Relaxed structures from a DFT study of Ni(tmeda)Cl2 adsorbed on Al/Ni-terminated NiAl(110) precovered with 3.0 CH3CH(CH2)CH3 per nm²

They can include metastable forms and reference structures, such as a clean host or a free molecule. Learned potentials proposed many of the starting structures, and made any amorphous part.

A slab (Al56C20H45Ni56), relaxed in rev-vdW-DF2 with the first 56 atoms held:
177
Lattice="14.112 0 0 -4.704 11.6418 0 0 0 25" pbc="T T F"
Ni 0 0 6
Ni 7.056 0 6
Al 4.704 0.832 6
Al 11.76 0.832 6
Ni 2.352 1.663 6
Ni 9.408 1.663 6
Al 0 2.495 6
Al 7.056 2.495 6
Ni 4.704 3.326 6
Ni 11.76 3.326 6
Al 2.352 4.158 6
Al 9.408 4.158 6
Ni 0 4.989 6
Ni 7.056 4.989 6
Al -2.352 5.821 6
Al 4.704 5.821 6
Ni 2.352 6.652 6
Ni 9.408 6.652 6
Al 0 7.484 6
Al 7.056 7.484 6
Ni -2.352 8.316 6
Ni 4.704 8.316 6
Al 2.352 9.147 6
Al 9.408 9.147 6
Ni 0 9.979 6
Ni 7.056 9.979 6
Al -2.352 10.81 6
Al 4.704 10.81 6
Ni 3.528 0 8.037
Ni 10.584 0 8.037
Al 1.176 0.832 8.037
Al 8.232 0.832 8.037
Ni 5.88 1.663 8.037
Ni 12.936 1.663 8.037
Al 3.528 2.495 8.037
Al 10.584 2.495 8.037
Ni 1.176 3.326 8.037
Ni 8.232 3.326 8.037
Al -1.176 4.158 8.037
Al 5.88 4.158 8.037
Ni 3.528 4.989 8.037
Ni 10.584 4.989 8.037
Al 1.176 5.821 8.037
Al 8.232 5.821 8.037
Ni -1.176 6.652 8.037
Ni 5.88 6.652 8.037
Al 3.528 7.484 8.037
Al 10.584 7.484 8.037
Ni 1.176 8.316 8.037
Ni 8.232 8.316 8.037
Al -1.176 9.147 8.037
Al 5.88 9.147 8.037
Ni -3.528 9.979 8.037
Ni 3.528 9.979 8.037
Al 1.176 10.81 8.037
Al 8.232 10.81 8.037
Ni 2.328 1.69 10.019
Ni 9.398 1.68 10.004
Al 7.04 2.506 10.017
Ni 4.69 3.339 10.009
Ni 11.749 3.362 10.049
Al 2.33 4.164 10.045
Ni -2.324 8.359 10.035
Al -2.345 10.847 10.013
Al 4.695 10.825 10.013
Ni 7.009 0.005 10.085
Ni 14.091 0.008 10.079
Al 4.689 0.843 10.077
Al 11.756 0.865 10.057
Al -0.016 2.516 10.059
Al 9.411 4.184 10.097
Ni -0.041 5.015 10.055
Ni 7.08 5.012 10.076
Al 4.701 5.816 10.062
Al 11.735 5.841 10.117
Ni 9.34 6.648 10.103
Ni 2.37 6.673 10.076
Al -0.025 7.488 10.061
Al 7.05 7.521 10.083
Ni 4.661 8.29 10.057
Al 2.353 9.167 10.052
Al 9.382 9.165 10.053
Ni 7.064 10.021 10.07
Ni 0.002 9.997 10.164
Ni 10.547 0.007 11.93
Ni 5.888 1.725 11.946
Ni 8.163 3.261 11.937
Ni 1.209 8.316 11.887
Ni 3.556 10.037 11.922
Ni -3.472 10.057 11.886
Ni 3.469 0.014 11.96
Ni 12.926 1.692 11.987
Ni 1.166 3.333 11.986
Ni 3.515 4.965 11.959
Ni 5.86 6.66 11.963
Al 10.581 7.544 11.988
Al 8.245 0.847 12.128
Al 10.575 2.472 12.125
Ni 10.543 5.015 12.109
Al 1.194 5.78 12.093
Ni -1.147 6.666 12.093
Ni 8.222 8.38 12.053
Al 5.831 9.156 12.078
Al 1.165 0.877 12.188
Al 3.519 2.494 12.175
Al -1.193 4.157 12.182
Al 5.846 4.176 12.154
Al 8.175 5.861 12.322
Al -1.217 9.17 12.284
Al 8.188 10.874 12.295
Al 3.533 7.459 12.447
Al 1.183 10.86 12.425
H -0.849 6.844 13.907
H 8.501 8.539 13.884
H 10.338 5.143 13.961
C -1.057 7.961 14.002
C 8.359 9.664 14
C 9.228 5.377 14.061
H 8.37 3.4 14.287
C 3.231 7.853 14.441
H 9.34 9.964 14.41
H 3.652 5.082 14.549
H -3.175 7.93 14.483
H -0.114 8.304 14.464
C 1.002 10.907 14.474
H 6.398 1.323 14.55
H 9.258 6.331 14.622
H 3.45 8.931 14.553
H 6.285 9.58 14.643
H -0.094 10.973 14.591
H 2.158 7.733 14.688
H 3.714 11.434 14.745
H 11.627 0.336 14.761
C 8.629 4.261 14.945
H 6.606 5.097 14.896
H 1.313 9.946 14.919
H -2.388 10.265 14.904
C -2.212 8.086 15.022
H 5.129 7.033 15.069
C 7.273 9.843 15.082
C 6.372 0.434 15.218
C 4.08 7.038 15.429
H 10.546 3.354 15.481
C 3.602 5.591 15.528
C 7.809 0.098 15.615
C 7.343 4.721 15.626
H -2.095 5.993 15.649
C 7.191 11.287 15.577
C -2.265 9.473 15.662
H 2.55 5.554 15.862
H 7.518 7.833 15.902
C 9.649 3.766 15.974
H 8.163 11.611 15.986
H 8.31 0.956 16.089
C -2.102 7 16.096
H 4.535 1.145 16.163
H 6.874 3.897 16.186
H 4.207 5.011 16.243
C 7.537 8.88 16.245
H -1.332 9.676 16.212
H 7.55 5.539 16.338
H 3.115 10.9 16.331
H -3.1 9.544 16.375
H 6.435 11.388 16.371
C 5.55 0.83 16.451
H 9.222 2.977 16.613
H 9.971 4.593 16.628
H -1.166 7.123 16.666
H 8.529 9.076 16.686
H 11.171 7.054 16.807
C 4.057 7.7 16.814
H 4.415 8.74 16.764
H 6.023 1.662 16.999
H 6.786 8.991 17.041
H 0.753 11.62 17.146
H 3.029 7.717 17.213
H 4.69 7.152 17.531

A slab (Al56C20H45Ni56), relaxed in rev-vdW-DF2 with the first 56 atoms held:
177
Lattice="14.112 0 0 -4.704 11.6418 0 0 0 25" pbc="T T F"
Ni 0 0 6
Ni 7.056 0 6
Al 4.704 0.832 6
Al 11.76 0.832 6
Ni 2.352 1.663 6
Ni 9.408 1.663 6
Al 0 2.495 6
Al 7.056 2.495 6
Ni 4.704 3.326 6
Ni 11.76 3.326 6
Al 2.352 4.158 6
Al 9.408 4.158 6
Ni 0 4.989 6
Ni 7.056 4.989 6
Al -2.352 5.821 6
Al 4.704 5.821 6
Ni 2.352 6.652 6
Ni 9.408 6.652 6
Al 0 7.484 6
Al 7.056 7.484 6
Ni -2.352 8.316 6
Ni 4.704 8.316 6
Al 2.352 9.147 6
Al 9.408 9.147 6
Ni 0 9.979 6
Ni 7.056 9.979 6
Al -2.352 10.81 6
Al 4.704 10.81 6
Ni 3.528 0 8.037
Ni 10.584 0 8.037
Al 1.176 0.832 8.037
Al 8.232 0.832 8.037
Ni 5.88 1.663 8.037
Ni 12.936 1.663 8.037
Al 3.528 2.495 8.037
Al 10.584 2.495 8.037
Ni 1.176 3.326 8.037
Ni 8.232 3.326 8.037
Al -1.176 4.158 8.037
Al 5.88 4.158 8.037
Ni 3.528 4.989 8.037
Ni 10.584 4.989 8.037
Al 1.176 5.821 8.037
Al 8.232 5.821 8.037
Ni -1.176 6.652 8.037
Ni 5.88 6.652 8.037
Al 3.528 7.484 8.037
Al 10.584 7.484 8.037
Ni 1.176 8.316 8.037
Ni 8.232 8.316 8.037
Al -1.176 9.147 8.037
Al 5.88 9.147 8.037
Ni -3.528 9.979 8.037
Ni 3.528 9.979 8.037
Al 1.176 10.81 8.037
Al 8.232 10.81 8.037
Ni 2.327 1.677 10.014
Ni 9.397 1.682 10.002
Al 7.041 2.503 10.014
Ni 4.689 3.337 10.009
Ni 11.751 3.364 10.048
Al 2.325 4.149 10.039
Ni -0.049 5.012 10.04
Ni 4.67 8.301 10.036
Ni -2.313 8.352 10.043
Al 9.385 9.162 10.049
Al -2.33 10.834 10.013
Al 4.699 10.829 10.01
Ni 14.093 0.005 10.074
Al 4.689 0.833 10.079
Al 11.757 0.866 10.055
Al -0.017 2.512 10.057
Al 9.412 4.183 10.095
Ni 7.08 5.015 10.087
Al 4.708 5.811 10.053
Al 11.737 5.842 10.12
Ni 9.345 6.645 10.095
Ni 2.363 6.655 10.062
Al -0.002 7.501 10.117
Al 7.055 7.522 10.082
Al 2.348 9.149 10.062
Ni 7.068 10.022 10.074
Ni 2.304 11.635 10.097
Ni 0.032 9.981 10.245
Ni 10.552 0.013 11.931
Ni 5.891 1.739 11.939
Ni 8.159 3.266 11.936
Ni 3.506 4.952 11.938
Ni -3.481 10.056 11.879
Ni 3.567 10.064 11.916
Ni 3.459 0.009 11.966
Ni 12.926 1.689 11.987
Ni 1.158 3.315 11.987
Ni 5.875 6.656 11.968
Al 10.572 7.542 11.989
Ni 1.302 8.287 12.012
Al 8.246 0.856 12.129
Al 10.575 2.472 12.123
Ni 10.539 5.008 12.111
Al 1.172 5.749 12.071
Ni -1.178 6.65 12.115
Ni 8.222 8.383 12.052
Al 5.835 9.158 12.078
Al 1.161 0.869 12.19
Al 3.516 2.491 12.173
Al -1.198 4.152 12.188
Al 5.834 4.179 12.163
Al 3.591 7.444 12.237
Al 8.183 5.864 12.319
Al -1.219 9.162 12.3
Al 8.19 10.875 12.299
Al 1.173 10.893 12.459
H 8.464 8.548 13.896
H 10.328 5.12 13.97
H -0.962 6.884 13.968
C -1.197 7.994 14.044
C 2.612 8.007 13.986
H 1.503 8.186 13.952
C 8.328 9.672 14.01
C 9.218 5.352 14.061
H 8.304 3.393 14.233
H 3.018 8.964 14.35
H 9.305 9.97 14.431
H 2.848 5.902 14.541
H 10.776 8.008 14.454
H -0.289 8.37 14.543
C 0.931 11.067 14.497
H 9.24 6.299 14.634
H 6.238 9.659 14.61
H -0.129 11.376 14.564
H 6.658 1.33 14.653
H 3.72 11.164 14.733
H 11.678 0.38 14.789
H 5.058 7.052 14.819
C 8.6 4.224 14.915
H 6.601 5.112 14.914
H -2.49 10.325 14.867
C 2.888 6.895 15.037
C -2.384 8.143 15.017
H 0.995 10.075 14.978
C 7.228 9.869 15.074
C 6.499 0.428 15.28
H 10.496 3.245 15.393
C 7.336 4.701 15.626
C 4.292 7.072 15.613
C -2.409 9.541 15.637
C 7.198 11.305 15.595
C 3.165 11.487 15.632
H -2.302 6.059 15.679
H 0.835 6.672 15.755
C 9.612 3.654 15.911
H 7.389 7.835 15.855
H 8.176 11.579 16.027
C -2.337 7.071 16.11
H 4.372 8.041 16.135
H 8.496 0.58 16.161
H 6.853 3.877 16.174
C 1.837 6.897 16.15
C 7.421 8.873 16.222
H -1.478 9.722 16.2
H 4.819 1.376 16.307
H 4.529 6.273 16.333
H -3.253 9.65 16.336
H 3.05 10.606 16.287
H 7.576 5.497 16.351
H 6.433 11.423 16.379
H 9.168 2.844 16.511
C 5.773 0.884 16.553
H 9.96 4.438 16.605
H 1.794 7.881 16.648
H -1.44 7.205 16.737
H 8.397 9.034 16.71
H 10.892 7.133 16.767
H 2.074 6.139 16.914
H 6.638 8.986 16.989
H 6.386 1.593 17.134
H 5.551 0.02 17.202

A slab (Al56C20H45Ni56), relaxed in rev-vdW-DF2 with the first 56 atoms held:
177
Lattice="14.112 0 0 -4.704 11.6418 0 0 0 25" pbc="T T F"
Ni 0 0 6
Ni 7.056 0 6
Al 4.704 0.832 6
Al 11.76 0.832 6
Ni 2.352 1.663 6
Ni 9.408 1.663 6
Al 0 2.495 6
Al 7.056 2.495 6
Ni 4.704 3.326 6
Ni 11.76 3.326 6
Al 2.352 4.158 6
Al 9.408 4.158 6
Ni 0 4.989 6
Ni 7.056 4.989 6
Al -2.352 5.821 6
Al 4.704 5.821 6
Ni 2.352 6.652 6
Ni 9.408 6.652 6
Al 0 7.484 6
Al 7.056 7.484 6
Ni -2.352 8.316 6
Ni 4.704 8.316 6
Al 2.352 9.147 6
Al 9.408 9.147 6
Ni 0 9.979 6
Ni 7.056 9.979 6
Al -2.352 10.81 6
Al 4.704 10.81 6
Ni 3.528 0 8.037
Ni 10.584 0 8.037
Al 1.176 0.832 8.037
Al 8.232 0.832 8.037
Ni 5.88 1.663 8.037
Ni 12.936 1.663 8.037
Al 3.528 2.495 8.037
Al 10.584 2.495 8.037
Ni 1.176 3.326 8.037
Ni 8.232 3.326 8.037
Al -1.176 4.158 8.037
Al 5.88 4.158 8.037
Ni 3.528 4.989 8.037
Ni 10.584 4.989 8.037
Al 1.176 5.821 8.037
Al 8.232 5.821 8.037
Ni -1.176 6.652 8.037
Ni 5.88 6.652 8.037
Al 3.528 7.484 8.037
Al 10.584 7.484 8.037
Ni 1.176 8.316 8.037
Ni 8.232 8.316 8.037
Al -1.176 9.147 8.037
Al 5.88 9.147 8.037
Ni -3.528 9.979 8.037
Ni 3.528 9.979 8.037
Al 1.176 10.81 8.037
Al 8.232 10.81 8.037
Ni 2.326 1.677 10.015
Ni 9.399 1.684 10.001
Al 7.043 2.506 10.011
Ni 4.687 3.335 10.006
Ni 11.75 3.362 10.048
Al 2.323 4.151 10.036
Ni -0.05 5.018 10.047
Ni 4.663 8.297 10.039
Ni -2.313 8.35 10.042
Al 9.385 9.164 10.05
Al -2.332 10.834 10.014
Al 4.701 10.83 10.005
Ni 14.096 0.006 10.075
Al 4.688 0.833 10.08
Al 11.759 0.866 10.054
Al -0.018 2.514 10.059
Al 9.412 4.184 10.094
Ni 7.082 5.019 10.084
Al 4.705 5.812 10.052
Al 11.736 5.842 10.121
Ni 9.343 6.648 10.097
Ni 2.366 6.659 10.069
Al 0.002 7.504 10.118
Al 7.053 7.524 10.081
Al 2.346 9.15 10.062
Ni 7.066 10.021 10.077
Ni 2.304 11.639 10.091
Ni 0.029 9.984 10.241
Ni 10.554 0.011 11.926
Ni 5.895 1.738 11.934
Ni 8.163 3.267 11.935
Ni 3.51 4.942 11.932
Ni -3.479 10.053 11.883
Ni 3.566 10.069 11.905
Ni 3.458 0.003 11.967
Ni 12.924 1.688 11.989
Ni 1.162 3.319 11.988
Ni 5.867 6.657 11.963
Al 10.571 7.543 11.991
Ni 1.306 8.311 12.016
Al 8.249 0.857 12.126
Al 10.575 2.47 12.13
Al 5.841 4.176 12.144
Ni 10.534 5.008 12.111
Al 1.18 5.755 12.079
Ni -1.169 6.649 12.113
Ni 8.216 8.39 12.052
Al 5.819 9.15 12.079
Al 1.162 0.87 12.19
Al 3.517 2.487 12.171
Al -1.199 4.151 12.186
Al 8.179 5.87 12.313
Al 3.575 7.421 12.293
Al -1.218 9.157 12.298
Al 8.198 10.876 12.296
Al 1.175 10.898 12.462
H 1.572 8.473 13.934
H 8.404 8.542 13.903
H 10.303 5.105 13.978
H -0.93 6.85 13.951
C 2.559 7.945 14.038
C -1.184 7.957 14.025
C 8.306 9.671 14.009
C 9.199 5.364 14.061
H 8.24 3.426 14.237
H 10.792 7.954 14.446
H 3.2 8.754 14.436
H 4.04 5.551 14.534
H -0.274 8.341 14.515
H 6.199 9.939 14.492
H 9.281 9.938 14.452
C 0.927 11.123 14.498
H 6.728 1.345 14.633
H 9.234 6.313 14.63
H -0.118 11.482 14.559
H 1.643 6.107 14.74
H 3.706 11.091 14.7
H 12.03 0.468 14.934
C 8.546 4.255 14.916
H 6.577 5.21 14.888
H -2.486 10.269 14.883
C -2.365 8.087 15.006
C 7.174 9.931 15.027
H 0.943 10.139 14.998
C 2.38 6.85 15.114
C 6.542 0.452 15.267
H 10.412 3.232 15.423
C 3.681 6.107 15.415
C 7.287 4.771 15.609
H -2.281 5.993 15.632
H 6.931 7.838 15.587
C -2.4 9.477 15.644
C 3.188 11.459 15.603
H 4.472 6.819 15.709
C 7.336 11.302 15.683
C 9.533 3.669 15.929
H 8.564 0.534 16.102
H 6.768 3.962 16.147
C -2.307 6.998 16.081
C 7.11 8.812 16.07
H 3.545 5.388 16.239
H 0.894 8.014 16.245
H -1.471 9.659 16.21
H 8.294 11.358 16.228
H 4.915 1.473 16.31
H 7.543 5.556 16.341
H -3.246 9.572 16.343
H 3.048 10.598 16.28
C 1.827 7.456 16.412
H 6.524 11.493 16.402
C 5.851 0.943 16.546
H 9.061 2.875 16.529
H 9.893 4.449 16.619
H 8.059 8.746 16.629
H -1.4 7.116 16.696
H 10.932 7.051 16.752
H 2.561 8.153 16.848
H 6.3 8.988 16.796
H 6.499 1.628 17.117
H 5.601 0.091 17.201
H 1.625 6.67 17.157

A slab (Al56C20H45Ni56), relaxed in rev-vdW-DF2 with the first 56 atoms held:
177
Lattice="14.112 0 0 -4.704 11.6418 0 0 0 25" pbc="T T F"
Ni 0 0 6
Ni 7.056 0 6
Al 4.704 0.832 6
Al 11.76 0.832 6
Ni 2.352 1.663 6
Ni 9.408 1.663 6
Al 0 2.495 6
Al 7.056 2.495 6
Ni 4.704 3.326 6
Ni 11.76 3.326 6
Al 2.352 4.158 6
Al 9.408 4.158 6
Ni 0 4.989 6
Ni 7.056 4.989 6
Al -2.352 5.821 6
Al 4.704 5.821 6
Ni 2.352 6.652 6
Ni 9.408 6.652 6
Al 0 7.484 6
Al 7.056 7.484 6
Ni -2.352 8.316 6
Ni 4.704 8.316 6
Al 2.352 9.147 6
Al 9.408 9.147 6
Ni 0 9.979 6
Ni 7.056 9.979 6
Al -2.352 10.81 6
Al 4.704 10.81 6
Ni 3.528 0 8.037
Ni 10.584 0 8.037
Al 1.176 0.832 8.037
Al 8.232 0.832 8.037
Ni 5.88 1.663 8.037
Ni 12.936 1.663 8.037
Al 3.528 2.495 8.037
Al 10.584 2.495 8.037
Ni 1.176 3.326 8.037
Ni 8.232 3.326 8.037
Al -1.176 4.158 8.037
Al 5.88 4.158 8.037
Ni 3.528 4.989 8.037
Ni 10.584 4.989 8.037
Al 1.176 5.821 8.037
Al 8.232 5.821 8.037
Ni -1.176 6.652 8.037
Ni 5.88 6.652 8.037
Al 3.528 7.484 8.037
Al 10.584 7.484 8.037
Ni 1.176 8.316 8.037
Ni 8.232 8.316 8.037
Al -1.176 9.147 8.037
Al 5.88 9.147 8.037
Ni -3.528 9.979 8.037
Ni 3.528 9.979 8.037
Al 1.176 10.81 8.037
Al 8.232 10.81 8.037
Ni 2.327 1.677 10.014
Ni 9.397 1.682 10.002
Al 7.041 2.504 10.014
Ni 4.688 3.337 10.01
Ni 11.751 3.364 10.048
Al 2.325 4.149 10.039
Ni -0.049 5.013 10.041
Ni 4.67 8.301 10.036
Ni -2.313 8.352 10.043
Al 9.385 9.163 10.049
Al -2.331 10.834 10.013
Al 4.698 10.83 10.01
Ni 14.093 0.006 10.074
Al 4.689 0.833 10.08
Al 11.757 0.866 10.055
Al -0.017 2.513 10.057
Al 9.411 4.183 10.095
Ni 7.08 5.015 10.087
Al 4.708 5.811 10.053
Al 11.737 5.842 10.12
Ni 9.345 6.646 10.095
Ni 2.363 6.655 10.062
Al -0.002 7.501 10.116
Al 7.055 7.522 10.082
Al 2.348 9.149 10.062
Ni 7.068 10.023 10.074
Ni 2.304 11.635 10.097
Ni 0.031 9.981 10.245
Ni 10.552 0.013 11.931
Ni 5.892 1.74 11.939
Ni 8.159 3.266 11.936
Ni 3.506 4.952 11.939
Ni -3.481 10.056 11.879
Ni 3.567 10.065 11.917
Ni 3.458 0.009 11.966
Ni 12.926 1.69 11.987
Ni 1.158 3.316 11.987
Ni 5.875 6.657 11.968
Al 10.572 7.542 11.988
Ni 1.302 8.287 12.011
Al 8.247 0.856 12.13
Al 10.575 2.472 12.123
Ni 10.538 5.009 12.111
Al 1.172 5.749 12.072
Ni -1.178 6.65 12.115
Ni 8.222 8.384 12.052
Al 5.835 9.159 12.078
Al 1.161 0.87 12.19
Al 3.516 2.492 12.172
Al -1.198 4.152 12.188
Al 5.834 4.18 12.163
Al 3.591 7.444 12.237
Al 8.182 5.865 12.319
Al -1.22 9.162 12.299
Al 8.19 10.875 12.299
Al 1.172 10.893 12.454
H 8.463 8.55 13.897
H 10.328 5.122 13.97
H -0.96 6.885 13.967
C -1.196 7.995 14.043
C 2.614 8.015 13.985
H 1.505 8.19 13.952
C 8.33 9.674 14.011
C 9.218 5.356 14.061
H 8.308 3.396 14.242
H 3.018 8.975 14.346
H 9.307 9.971 14.429
H 2.861 5.913 14.544
H 10.778 8.006 14.456
H -0.287 8.372 14.541
C 0.918 11.068 14.491
H 6.615 1.347 14.644
H 9.241 6.304 14.633
H 6.241 9.661 14.614
H -0.148 11.36 14.553
H 3.702 11.205 14.741
H 11.678 0.384 14.782
H 5.065 7.073 14.821
C 8.6 4.231 14.92
H 6.599 5.115 14.912
H -2.493 10.325 14.866
C 2.896 6.906 15.038
C -2.382 8.143 15.017
H 0.995 10.079 14.976
C 7.23 9.874 15.075
C 6.466 0.445 15.275
H 10.498 3.258 15.406
C 7.334 4.709 15.626
C 4.298 7.092 15.614
C -2.409 9.541 15.637
C 7.199 11.312 15.591
C 3.138 11.525 15.635
H -2.295 6.059 15.681
H 0.843 6.674 15.755
C 9.613 3.67 15.921
H 7.399 7.843 15.865
H 8.177 11.59 16.021
C -2.331 7.072 16.112
H 4.374 8.063 16.133
H 8.456 0.629 16.164
H 6.853 3.887 16.178
C 1.844 6.905 16.151
C 7.428 8.883 16.227
H -1.478 9.724 16.198
H 4.766 1.372 16.287
H 7.572 5.51 16.348
H 4.539 6.297 16.337
H -3.253 9.649 16.336
H 3.032 10.645 16.294
H 6.435 11.432 16.376
C 5.726 0.896 16.541
H 9.169 2.862 16.525
H 9.957 4.459 16.609
H 1.796 7.89 16.646
H -1.433 7.208 16.736
H 8.404 9.049 16.714
H 10.899 7.133 16.77
H 2.085 6.151 16.916
H 6.645 8.998 16.994
H 6.324 1.617 17.122
H 5.513 0.032 17.193

A slab (Al56C26Cl2H61N2Ni57, net moment 0.9 μB), relaxed in rev-vdW-DF2 with the first 56 atoms held:
204
Lattice="14.112 0 0 -4.704 11.6418 0 0 0 27.5" pbc="T T F"
Ni 0 0 6
Ni 7.056 0 6
Al 4.704 0.832 6
Al 11.76 0.832 6
Ni 2.352 1.663 6
Ni 9.408 1.663 6
Al 0 2.495 6
Al 7.056 2.495 6
Ni 4.704 3.326 6
Ni 11.76 3.326 6
Al 2.352 4.158 6
Al 9.408 4.158 6
Ni 0 4.989 6
Ni 7.056 4.989 6
Al -2.352 5.821 6
Al 4.704 5.821 6
Ni 2.352 6.652 6
Ni 9.408 6.652 6
Al 0 7.484 6
Al 7.056 7.484 6
Ni -2.352 8.316 6
Ni 4.704 8.316 6
Al 2.352 9.147 6
Al 9.408 9.147 6
Ni 0 9.979 6
Ni 7.056 9.979 6
Al -2.352 10.81 6
Al 4.704 10.81 6
Ni 3.528 0 8.037
Ni 10.584 0 8.037
Al 1.176 0.832 8.037
Al 8.232 0.832 8.037
Ni 5.88 1.663 8.037
Ni 12.936 1.663 8.037
Al 3.528 2.495 8.037
Al 10.584 2.495 8.037
Ni 1.176 3.326 8.037
Ni 8.232 3.326 8.037
Al -1.176 4.158 8.037
Al 5.88 4.158 8.037
Ni 3.528 4.989 8.037
Ni 10.584 4.989 8.037
Al 1.176 5.821 8.037
Al 8.232 5.821 8.037
Ni -1.176 6.652 8.037
Ni 5.88 6.652 8.037
Al 3.528 7.484 8.037
Al 10.584 7.484 8.037
Ni 1.176 8.316 8.037
Ni 8.232 8.316 8.037
Al -1.176 9.147 8.037
Al 5.88 9.147 8.037
Ni -3.528 9.979 8.037
Ni 3.528 9.979 8.037
Al 1.176 10.81 8.037
Al 8.232 10.81 8.037
Al 4.708 0.813 10.049
Al 11.77 0.859 10.017
Ni 2.345 1.65 10.03
Ni 2.347 6.647 9.963
Ni 9.412 6.652 10.034
Al 7.063 7.483 10.018
Al 9.411 9.148 10.025
Al 2.376 9.152 10.033
Ni 7.082 0.001 10.115
Ni 14.104 0 10.068
Ni 9.387 1.677 10.066
Al 0.001 2.498 10.099
Al 7.05 2.477 10.089
Ni 4.739 3.329 10.126
Ni 11.766 3.366 10.109
Al 2.338 4.13 10.054
Al 9.441 4.193 10.067
Ni -0.026 4.986 10.118
Ni 7.031 4.965 10.06
Al -2.355 5.84 10.118
Al 4.699 5.802 10.051
Al 0.002 7.479 10.054
Ni -2.321 8.322 10.115
Ni 4.725 8.327 10.069
Ni -0.023 9.94 10.063
Ni 7.032 9.98 10.085
Al -2.349 10.808 10.052
Al 4.691 10.796 10.066
Ni 10.602 0.052 11.885
Ni 8.257 3.41 11.929
Ni 3.518 4.925 11.943
Ni 5.903 6.678 11.909
Ni 1.281 8.298 11.916
Ni 8.222 8.308 11.949
Ni 5.836 1.584 11.999
Ni 12.888 1.619 11.998
Ni 3.517 9.919 12.029
Ni -3.539 9.956 11.959
Ni -1.164 11.596 11.992
Al 1.233 0.774 12.148
Al 3.524 2.419 12.115
Al 10.557 2.544 12.104
Ni 1.215 3.296 12.066
Al 1.269 5.82 12.082
Al 8.205 5.847 12.098
Ni -1.069 6.667 12.058
Al 3.538 7.387 12.091
Al 10.533 7.488 12.111
Al 1.159 10.745 12.105
Al 8.267 10.746 12.141
Al -1.181 4.166 12.191
Ni 10.609 5.062 12.227
Al 8.257 0.83 12.252
Al 5.909 9.112 12.271
Al -1.19 9.165 12.31
Al 5.892 4.199 12.413
H 6.29 1.631 13.881
H -1.021 6.829 13.885
H 3.849 10.02 13.879
C 7.403 1.497 14.019
C -0.987 7.96 14.002
C 4.941 9.735 13.992
C 10.385 5.924 14.12
Cl 12.65 0.787 14.241
H 7.76 2.524 14.221
H 10.495 7.036 14.212
Cl 0.218 3.562 14.308
H 4.234 4.492 14.285
H 1.098 8.505 14.303
H 5.41 10.672 14.337
C 5.308 4.226 14.389
H 9.329 5.8 14.415
H -1.928 8.165 14.545
H 11.05 3.239 14.68
H 4.768 7.688 14.668
H 5.327 3.199 14.792
H 6.063 6.172 14.865
C 0.213 8.262 14.93
H 7.161 8.352 14.914
H 7.96 4.504 15.006
H -1.792 5.399 14.958
H -3.413 10.252 15.006
H 2.844 11.22 15.033
C 5.006 8.675 15.113
H 2.863 3.06 15.202
H 0.877 6.201 15.173
H 8.941 10.054 15.165
H -0.363 10.351 15.155
C 7.576 0.648 15.301
H 9.759 0.897 15.252
C 11.26 5.341 15.252
C 5.935 5.205 15.384
H 3.119 1.327 15.482
Ni 0.263 1.548 15.463
C 10.944 3.884 15.566
C 6.421 8.627 15.686
C 9.872 10.177 15.728
H 5.462 0.662 15.841
C 0.594 7.063 15.801
H 2.962 8.992 15.804
C -0.102 9.485 15.787
H 9.914 3.784 15.935
C 7.312 4.758 15.859
C 8.919 0.968 15.96
C 2.948 2.292 15.979
H 6.689 9.623 16.073
C 3.979 8.936 16.219
C 6.437 0.886 16.299
H 8.903 1.997 16.349
H 11.626 3.49 16.339
H 4.019 5.775 16.28
H 7.808 5.548 16.447
H -0.249 6.752 16.44
H -2.753 7.227 16.375
H -0.96 9.27 16.449
H 10.018 9.292 16.378
H 0.753 9.764 16.422
H 7.24 3.861 16.496
H 1.431 4.349 16.525
C 11.078 6.174 16.533
H 1.45 7.301 16.454
H 6.505 7.909 16.517
N -4.302 11.41 16.542
H 6.422 1.934 16.637
H 3.808 2.529 16.633
C 5.013 5.417 16.592
H 4.189 9.885 16.736
H -2.218 11.275 16.663
H 9.124 0.297 16.809
N 1.694 2.265 16.762
H 7.723 11.323 16.815
H 10.027 6.149 16.865
H 3.996 8.132 16.972
H 4.876 4.466 17.133
H 6.552 0.244 17.189
C 1.453 3.608 17.331
H 5.433 6.143 17.308
C -3.055 11.522 17.331
H 11.7 5.778 17.353
C 8.63 11.35 17.429
H 0.483 3.618 17.849
C 1.799 1.287 17.869
H 2.255 3.875 18.046
H 13.286 0.6 18.067
H 8.667 10.445 18.067
H -3.045 10.784 18.158
H 2.769 1.4 18.393
H 1.005 1.514 18.595
